According to MACE-MPA-0+D3(BJ) (machine-learned potential), trigonal Al2ZnGeO6 in P-3m1 has an enthalpy of formation of -2.3 eV per atom.

At the SevenNet-l3i5 (machine-learned potential) level, trigonal Cd6S2SeTe3 in P3m1 shows a bulk modulus K of 39 GPa.

According to PET-OMat-S (machine-learned potential), triclinic SnHf3Cd4O12 in P-1 (under uniaxial strain of +1.5% in the [001] direction) has an atomic volume of 13 Å³/atom.

At the DFT-PBEsol level, rhombohedral Mg7S5SeTe in R3m shows an atomic volume of 19 Å³/atom.

At the DFT-r2SCAN level, tetragonal Sn4Cu5 in I4/mmm (using the Cu5Al4 cell parameters) shows a density of states within about 0.2 eV of the Fermi energy of 0.292 states/eV per atom.

According to DFT-PBEsol, CsRbO2 in C2 (C2 order with 62% unlike pairs) has an enthalpy of formation of -1.1 eV per atom.

According to MACE-MPA-0 (machine-learned potential), monoclinic Nb4Ni in C2/m (remark: without LO-TO splitting) has a highest phonon wavenumber at q = 0 (without LO–TO splitting) of 199 1/cm.

According to GW (G0W0@r²SCAN), cubic CsPbBr3 in Pm-3m has a calculated Eg of 2.9 eV.

According to DFT-PBEsol, MnGa2 in P4/mmm has an enthalpy of formation of -0.2 eV per atom.

At the DFT-r2SCAN level, anatase TiO2 in I41/amd (-1% biaxial strain in the (001) plane) shows a calculated Eg of 2.6 eV. In experiments on unstrained TiO2 (anatase, I41/amd), the band gap is 3.2 eV.

At the r²SCAN+D3(BJ) level, monoclinic Hf2Te3SeCl4 in Cm shows an atomic volume of 28 Å³/atom.

At the DFT-r2SCAN level, monoclinic InBa2SbP in P21/m (under 2 GPa) shows a lattice parameter along the a axis of 8.146 Å, a cell parameter along the b axis of 4.525 Å, a unit-cell edge length c of 9.867 Å, a ρ of 5.283 g/cm3, a ⟨dNN⟩ of 2.839 Å and a smallest first-neighbour distance of phosphorus of 2.500 Å.

According to DFT-HSE06, rhombohedral Al3B2N3As2 in R3m has a calculated Eg of 0.0 eV.

At the DFT (LDA) level, orthorhombic C5H3I2N in Fmm2 (under 3 GPa) shows a conduction-band effective mass of 0.68 m_0.

At the PET-MAD-S 1.6 (machine-learned potential) level, Y6IrTeSe in P-62c shows an enthalpy of formation of -1.0 eV per atom.

According to DFT-HSE06, cubic Fe3Sn in Pm-3m has a calculated Eg of 0.0 eV.

According to DFT (LDA), monoclinic CuAuK2Te2 in C2/m (remark: doubtful) has a conduction-band effective mass of 0.26 m_0.

At the TASK level, CS14 in R-3m (at 0.5 GPa) (remark: doubtful) shows a conduction-band effective mass of 0.81 m_0.

At the rVV10 level, monoclinic VMnSe3 in P21/m shows an atomic volume of 20 Å³/atom.

At the DFT-PBEsol level, tetragonal GaZnCr2 in I4/mmm (remark: doubtful) shows an atomic volume of 13 Å³/atom.

According to DFT-PBEsol, trigonal HfVCrN3 in P3m1 has an isotropic aggregate VS of 4.104 km s⁻¹ and a Debye temperature (elastic) of 641.7 K.

At the DFT-PBEsol level, rhombohedral Cu4Fe3 in R3 (biaxially strained by +4.5% in the (10-10) plane) shows a density of states within about 0.2 eV of the Fermi energy of 0.868 states/eV per atom, a spin polarization ratio near the Fermi energy of -56.86 %, a highest spin moment of any atom of 2.479 μ_B and an average in-plane stress (tensile positive) of 11.13 GPa.

At the DFT-PBEsol level, monoclinic Ga7P2As3Sb2 in Cm (under 0.5 GPa) shows an atomic volume of 23 Å³/atom.

At the GW (G0W0@PBE) level, K2In3 in I4/mmm shows a calculated Eg of 0.5 eV.